Computed values

Ba2SrTi3O9 (space group Amm2) (-4.5% biaxial strain in the (010) plane) was studied in rigid-ion Morse (force field) (remark: doubtful), where its elastic strain energy equals 60.98 meV/atom and its avg. in-plane stress (+ = tension) equals -18.48 GPa.
Within GGA-PBEsol, monoclinic GeNi2Si3Zr3 (space group Cm) is found to have a DOS within ~0.2 eV of EF of 0.365 states/eV per atom.
Within HSE, tetragonal GaPbSiY (space group P4/mmm) (remark: without LO-TO splitting) is found to have a highest phonon wavenumber at q = 0 (without LO–TO splitting) of 282 cm⁻¹.
Within r²SCAN, VSi (space group P213) is found to have a cell length a of 4.711 angstrom, a mass density of 5.020 g/cm^3, an avg. NN distance rNN of 2.376 angstrom and a d_min(V–any atom) of 2.376 angstrom.
orthorhombic CoCuRhTi (space group Pmmm) was studied in MACE-MPA-0 (machine-learned potential), where its isotropic shear modulus μ (Hill approximation) equals 84.69 GPa, its aggregate Young's modulus Y (VRH) equals 222.4 GPa, its νH equals 0.313, its aggregate compressional wave velocity VP equals 5.958 km/s, its polycrystalline transverse sound velocity equals 3.107 km/s and its Debye temperature from elastic constants equals 441.0 K.
Within GGA-PBEsol, Mg2Cd2SSe3 (space group P3m1) is found to have an E_form of -0.91 eV per atom.
Within DFT-LDA, trigonal HgSe3Te3Zn5 (space group P3m1) (at 1.5 GPa) is found to have an average volume per atom of 24.7 Å3/atom.
Within r²SCAN, Cu3Sn (space group P63/mmc) (+2.4% biaxial strain in the (11-20) plane, other dimensions held) is found to have an avg. NN distance rNN of 2.633 angstrom, a minimum distance from Cu to its nearest neighbors of 2.583 angstrom and a maximum first-shell Cu–neighbour separation r_max of 3.052 angstrom.
orthorhombic Fe3Ni6PdPt2 (space group Pmm2) (at 10 GPa) was studied in GGA-PBEsol, where its magnetic moment equals 1.13 μB per atom.
tetragonal Co2GaNb2Sb (space group I-42d) was studied in HSE, where its calculated energy gap equals 1.26 eV.
Within GGA-PBEsol, orthorhombic Cu3FeHf4 (space group Pmmm) is found to have an average volume per atom of 15.9 Å3/atom.
monoclinic GeSe4Sn (space group C2/m) was studied in CAM-B3LYP (remark: doubtful), where its calculated lowest direct bandgap equals 3.132 eV and its median optical transition energy equals 7.698 eV.